PET-OMAD-S (machine-learned potential) gives MoTa$_2$Si$_6$ (space group No. 21) a lowest Γ-point phonon frequency excluding acoustic modes (imaginary reported as negative) of 129.3 cm^-1. PBE+D3(BJ) predicts that In$_2$CS (space group No. 156) has a lowest Γ-point phonon frequency excluding acoustic modes (imaginary reported as negative) of 62.83 cm^-1. SevenNet-0 (machine-learned potential) gives InAlAsBi (space group No. 6) a lowest Γ-point phonon frequency excluding acoustic modes (imaginary reported as negative) of 35.11 cm^-1. GGA-PBEsol predicts that ordered AlAs$_{0.5}$Sb$_{0.5}$ (space group No. 156) has a lowest Γ-point phonon frequency excluding acoustic modes (imaginary reported as negative) of 52.58 cm^-1. r²SCAN gives L12 MnPt3 (space group Pm-3m) (at 1.5 GPa) a lowest Γ-point phonon frequency excluding acoustic modes (imaginary reported as negative) of 120.8 cm^-1. PET-OMAD-S (machine-learned potential) predicts that ScAsGa$_4$Al$_2$N$_8$ (space group No. 119) has a lowest Γ-point phonon frequency excluding acoustic modes (imaginary reported as negative) of 79.43 cm^-1. MACE-MPA-0 (machine-learned potential) gives Co$_4$WTi (space group No. 166) a lowest Γ-point phonon frequency excluding acoustic modes (imaginary reported as negative) of 68.39 cm^-1. rev-vdW-DF2 predicts that ordered W$_{0.5}$Mo$_{0.5}$Te$_2$ (space group No. 187) ((0001)-plane biaxial strain: +1.5%, cell clamped out of plane) has a lowest Γ-point phonon frequency excluding acoustic modes (imaginary reported as negative) of 22.99 cm^-1.